Calculated properties

[r2SCAN+U] FeO (iron(II) oxide) (space group P-1): ρ = 5.72 g/cc, energy above the convex hull of competing phases = 34 meV per atom, D(EF) = 0.05 per eV per atom; vs lab value: FeO (Fm-3m): density = 5.99 g/cm³
[vdW-DF-cx] Bi₂OSe₂ (space group P4/nmm): ρ = 8.26 g/cc, energy above the convex hull of competing phases = 39 meV per atom
[r2SCAN+rVV10] WLi₂KO₃F₃ (space group Immm): ρ = 4.61 g/cc, atomisation energy per atom = 5.18 eV per atom
[r2SCAN] HgSb (space group Pbca): ρ = 8.79 g/cc, energy above the convex hull of competing phases = 32 meV per atom, atomisation energy per atom = 1.47 eV per atom, D(EF) = 0.022 per eV per atom